monoclinic Ba$_2$ZnSi$_2$O$_7$ (space group C2/c) by an optimally tuned hybrid (PBE-based, with a spin-orbit correction) → computed excess of the least direct gap over the band gap, by the optimally tuned hybrid 0.14 eV